Calculated properties

When the N–Cu complex (N(As)–Cu(Ga)) in zincblende GaAs (F-43m, cubic) (charge -2, C3v symmetry) is calculated with PBEsol at r2SCAN's lattice, the N–Ga separation averaged over 3 neighbours of the defect's nitrogen atom (64-site supercell, single-k-point sampling) is 1.995 angstrom.